orthorhombic GeSe2 in No. 43; MACE-MPA-0 (machine-learned potential); ΔEf: -0.28 eV per atom [measured: GeSe2 (phase not stated): formation enthalpy = -93.2 kJ/mol, or -0.32198 eV/atom (298.15 K)]
triclinic Hf4S4TeSe3 in No. 1; PBE+D3(BJ) (remark: doubtful: it relaxed to a cell whose proportions differ from the given one's by over 8%); hole effective mass mh* harmonically averaged over directions: 0.291 mₑ; energy of mixing ΔE_mix (reference states: HfSSe and HfSTe, both in space group C2/m): 5.467 meV per atom
trigonal CdZnTe2(11-20) surface in No. 156, film 6.6 angstroms in thickness; DFT (PBEsol); ionization potential (IP): 5.47 eV
LaMnSi2 in Cmcm, neutral Si vacancy (3-fold site), 32-atom cell; LAK; density of states within about 0.4 eV of the Fermi energy: 0.529 states/eV per atom; near-EF spin polarization: -9.86 %; net spin magnetization integrated over the cell: 24.99 Bohr magnetons; max. atomic spin moment ms: 3.281 Bohr magnetons
MoCo2B4 in Immm, (001) surface, 18.6 Å film; r2SCAN meta-GGA; E_vac − EF: 5.04 eV
orthorhombic Sc2InYN4 in No. 65; DFT-LDA; calculated bandgap: 0.68 eV
Fe, (111) film, about 12 Å thick, with Mo for the outermost Fe; DFT (PBEsol) (remark: doubtful); E_vac − EF: 3.65 eV
trigonal TiS2 in No. 164, free-standing 2D crystal, 3-layer; LDA (VWN) (remark: doubtful); density of states within about 0.2 eV of the Fermi energy: 0.176 states/eV per atom
Ge5SnN8 in Pm, neutral Ge vacancy (site 1 of 5), 28-atom cell; DFT (PBE) (remark: doubtful); max. atomic spin moment ms: 0.723 Bohr magnetons
scheelite-type LuVO4 in No. 88; r2SCAN meta-GGA; ΔEf: -3.26 eV per atom
CdHgZnTe3 in P3m1; Stillinger-Weber (force field) (remark: without LO-TO splitting); maximum zone-center phonon frequency (no LO-TO splitting): 263 cm⁻¹
orthorhombic NbW2Si6 in No. 69; DFT (PBEsol); density of states within about 0.2 eV of the Fermi energy: 0.273 states/eV per atom
trigonal TaWS2Se2 in No. 156, neutral S-site vacancy (next to 3 Ta), 24-atom supercell, elemental reference states; DFT (PBE) (remark: doubtful: it includes the strain energy of another functional's geometry); defect formation energy: 2.94 eV
trigonal HfZrTiN3 in No. 156, Bi substitutional on Hf, 1-in-4 replacement; PET-MAD-S 1.6 (machine-learned potential); energy of substitution: 7.36 eV
Fe3PtPdNi in Amm2, (010) surface, 5.5 Å film; DFT (PBEsol); E_vac − EF: 4.88 eV
GeSi2 in P-3m1, C substituting for Ge, 1 in 8; optB88-vdW (remark: doubtful: it includes the strain energy of another functional's geometry); energy of substitution: 1.71 eV
ZnHgTi2O4Cl4, free-standing 2D crystal; HSE06 hybrid DFT (remark: doubtful: it includes the strain energy of another functional's geometry); mixing energy relative to isostructural ZnTiO2Cl2 and HgTiO2Cl2 sheets: 5.443 meV per atom
hexagonal CdIn3(0001) surface in No. 194, film 5.4 angstroms in thickness; DFT (PBEsol); surface formation energy: 0.42 J/m2
Sb2S3 in C2/m, sheet, 1 layer; r2SCAN+D3(BJ) (remark: doubtful: it includes the strain energy of another functional's geometry); ΔEf: -0.29 eV per atom
NiAl, (110) thin film, thickness ~8 Å, Mn replacing the outermost Al atoms; DFT (PBE); magnetization M: 1.06 μB per atom
tetragonal CsRbCl2 in No. 123; DFT (PBEsol); highest Γ-point phonon frequency of the simulation cell: 137.0 cm⁻¹; energy of mixing ΔE_mix (reference states: RbCl and CsCl, both in space group Pm-3m): 9.628 meV per atom
HfTaSe2Te2 in Pm, sheet, 1 layer; PBE+D3(BJ) (remark: doubtful); density of states within about 0.2 eV of the Fermi energy: 0.502 states/eV per atom
monoclinic FeCo2Pt3 in No. 12; DFT (PBE); atomic volume: 13.7 Å^3/atom
monoclinic TiSiN2O in No. 9; MACE-MPA-0+D3(BJ) (machine-learned potential) (remark: doubtful: it relaxed to a cell whose proportions differ from the given one's by over 8%); bulk modulus: 106 GPa